Ni<sub>2</sub>CuSn<sub>4</sub> (R-3m) / r²SCAN / density of electronic states g(E) within roughly 0.2 eV on either side of the Fermi level: 0.320 states/eV per atom / G<sub>Hill</sub>: 47.23 GPa / aggregate Young's modulus Y (VRH): 122.5 GPa / elastic stiffness constant C<sub>11</sub>: 156.1 GPa / elastic stiffness constant C<sub>12</sub>: 75.51 GPa / elastic stiffness constant C<sub>13</sub>: 67.93 GPa
Ru3MoN2 (P3m1), on the lattice of Ta3MoN2 / MS1 (remark: doubtful: a control may not isolate what it is meant to, or may not be quite as described) / density of electronic states g(E) within roughly 0.2 eV on either side of the Fermi level: 0.596 states/eV per atom
ScPdCu<sub>3</sub>Ni (R3m), (0001) biaxial strain, ε<sub>∥</sub> = +1.5%, ε<sub>⊥</sub> = 0 / MS0 / density of electronic states g(E) within roughly 0.2 eV on either side of the Fermi level: 0.430 states/eV per atom
Mo2ZnC (R3m) / PBEsol / density of electronic states g(E) within roughly 0.2 eV on either side of the Fermi level: 0.570 states/eV per atom / avg. Fermi velocity v<sub>F</sub>: 4.021 10⁵ m/s